Calculated properties

When breakdown of Ir(CH₂CHCH₂)₃* into Ir(CH₂CHCH₂)₂* and CH₂CHCH₂* on an Ir(111) surface carrying a preadsorbed O layer of 5.0 atoms per nm² (supercell area of 1.61 nm²) is calculated with rev-vdW-DF2 (remark: DFT didn't follow the whole path), the Ir-C distance in the transition state (breaking bond) is 2.61 Å, the magnitude of the transition state's imaginary frequency (rigid slab) is 45 cm-1, the net Bader charge on the adsorbate in the transition state is 0.59 e and the zero-point correction to the forward barrier is 0.02 eV.